DFT results

In6GaAs2Sb5 (Cm), neutral Sb vacancy (site 5 of 5), 42-atom cell, from the pure elements; r²SCAN+D3(BJ) (remark: doubtful); formation energy: 2.3 eV